Crystal  Symmetry  Case  Theory  Remark  Result
(10-11) Pd3Zn2Al2 surface  R-3m, no. 166  film thickness 10.8 Å  DFT-LDA  -  DOS near EF (about ±0.2 eV) 0.341 states/eV per atom
MgMo4Ir5  P4/mmm, no. 123  -  DFT (PBEsol)  -  DOS near EF (about ±0.2 eV) 0.542 states/eV per atom
NiSn  -  (11-20) film, about 14 Å thick, with antimony in place of the outermost tin  r2SCAN-L  doubtful  DOS near EF (about ±0.2 eV) 0.621 states/eV per atom
AcAt3  -  (0001) film, about 12 Å thick, with bromine in place of the outermost astatine  DFT (PBEsol)  -  E_vac − E_CBM 3.0 eV
Ba3SrPt3  R-3, no. 148  neutral vacancy on the strontium sublattice (V_{Sr}), periodic cell with 28 atoms  hybrid DFT (HSE06)  -  DOS near EF (about ±0.4 eV) 0.432 states/eV per atom
NbGeTe4  Cmc21, no. 36  -  DFT-LDA  doubtful: it includes the strain energy of another functional's geometry  ΔHf -0.2 eV per atom
Y6ScGaN8  P2/m, no. 10  -  DFT (r2SCAN)  -  lattice constant a 5.906 Å; b-axis length 3.369 Å; unit cell dimension c 11.11 Å
Ta4MoW3N4  I4mm  -  DFT (r2SCAN)  -  DOS near EF (about ±0.4 eV) 0.224 states/eV per atom; formation energy referenced to the P4/nmm phases of TaMoN and TaWN -0.769 meV atom⁻¹
titanium monosulfide (TiS)  P63/mmc, no. 194  platinum at the titanium position (Pt_{Ti}), 1 of 18 replaced  GFN1-xTB (tight binding)  -  DOS near EF (about ±0.4 eV) 3.151 states/eV per atom
Pt5Se8Te2  P-3m1  neutral Pt vacancy (site 2 of 3), 45-atom cell  HISS  -  DOS near EF (about ±0.4 eV) 0.158 states/eV per atom
(10-11) GeSb2Se2Te2 surface  R-3m, no. 166  film thickness 10.6 Å  DFT (PBEsol)  -  valence band maximum below the vacuum level 4.5 eV
(001) K2TiBr4I2 surface  C2/m, no. 12  film thickness 6.2 Å  hybrid DFT (HSE06)  -  average nearest-neighbour interatomic distance 2.752 Å; separation of the film's two opposite outermost atomic planes 3.851 Å; closest atom–atom distance 2.502 Å
GeSi6C  Pmm2, no. 25  -  hybrid DFT (HSE06)  -  DOS near EF (about ±0.4 eV) 0.032 states/eV per atom
GaAl5Sb6  R3, no. 146  neutral antisite gallium on the aluminum sublattice (Ga_{Al}) (site 2 of 3), 48-atom cell, μi = μi(pure element)  DFT (r2SCAN)  -  energy of formation 0.1 eV
MgZn5SSe5  Pm, no. 6  -  DFT (PBEsol)  -  me* 0.11 mₑ
(110) Ti5Mn4Co surface  P4/mmm, no. 123  film thickness 6.2 Å  DFT (PBEsol)  doubtful  vacuum work function 4.6 eV
CaMgRh2Ge2  C2/m, no. 12  neutral vacancy on the magnesium sublattice (V_{Mg}), periodic cell with 24 atoms  DFT (r2SCAN)  -  DOS near EF (about ±0.4 eV) 0.450 states/eV per atom
Hf4RhPd  Cmmm  -  DFT (PBEsol)  -  V/N 18 A^3/atom
(010) Sr2PdO4 surface  Pbam, no. 55  film thickness 4.9 Å  DFT (PBEsol)  -  surface energy per unit area 1.5 J/m²
L12 Pt3Sn  Pm-3m, no. 221  lithium at the tin position (Li_{Sn}), 1 of 8 replaced  hybrid DFT (HSE06)  -  DOS near EF (about ±0.4 eV) 0.367 states/eV per atom
Nb6Mo5Al  C2/m, no. 12  neutral vacancy on the molybdenum sublattice (V_{Mo}) (site 2 of 3), periodic cell with 24 atoms  OFR2  -  DOS near EF (about ±0.4 eV) 0.746 states/eV per atom
UCuSb2  P4/nmm, no. 129  -  rMS-RPBEl  -  calculated band-gap energy 0.0 eV
cubic strontium ferrate(IV)  -  gallium at the iron position (Ga_{Fe}), 1 of 7 replaced  DFT (PBEsol)  -  substitution energy E_sub -0.4 eV
zirconium ditelluride (ZrTe2)  C2/m, no. 12  bismuth at the tellurium position (Bi_{Te}), 1 of 24 replaced  DFT-LDA  -  DOS near EF (about ±0.4 eV) 0.368 states/eV per atom
(10-10) VAu3 surface  P63/mmc, no. 194  film thickness 9.9 Å  PBEsol+DMFT  not the ground state  calculated band-gap energy 0.0 eV
(100) CaCu2Al2 surface  P4/nmm, no. 129  film thickness 4.1 Å  DFT (PBEsol)  -  vacuum work function 3.6 eV
KMnF2Cl2  C2/m, no. 12  neutral vacancy on the potassium sublattice (V_{K}), 24-atom cell, μi = μi(pure element)  DFT (r2SCAN)  not the ground state  energy of formation 5.3 eV
MgCd3Te4  Cm, no. 8  -  hybrid DFT (HSE06)  -  ΔHf -0.7 eV per atom
Nb3S4  P-3m1, no. 164  zirconium at the niobium position (Zr_{Nb}) (site 1 of 2), 1 of 12 replaced  optB88-vdW  doubtful: it includes the strain energy of another functional's geometry  substitution energy E_sub -1.4 eV
Pd3Pt2NiGe3  Pm, no. 6  iridium at the platinum position (Ir_{Pt}) (4-fold site), 1 of 8 replaced  DFT (r2SCAN)  -  lattice constant a 6.449 Å; b-axis length 3.614 Å; unit cell dimension c 6.526 Å; ⟨dNN⟩ (dopant site, 4-fold coordination) 2.436 Å; volume change per atom -0.087 %
TiGeSe6  P-1, no. 2  yttrium at the titanium position (Y_{Ti}), 1 of 4 replaced  rVV10  -  substitution energy E_sub -0.4 eV
GaAlP2  P3m1, no. 156  neutral vacancy on the aluminum sublattice (V_{Al}) (site 3 of 4), 48-atom cell, μi = μi(pure element)  MACE-MPA-0 (machine-learned potential)  -  energy of formation 4.0 eV